rubidium sodium yttrium hydride (Rb2NaYH6) (space group No. 225); DFT-r2SCAN; net spin moment: 0.0 Bohr magnetons per atom
silver aluminum oxide (Ag2Al2O5) (space group No. 12); DFT-r2SCAN; net spin moment: 0.0 Bohr magnetons per atom
ZrLu2CaSeS5 (space group No. 1); r2SCAN+rVV10; calculated E_gap: 1.7 eV
Nb3TeS3 (space group No. 176), (11-20) face; r2SCAN+rVV10; WF: 4.6 eV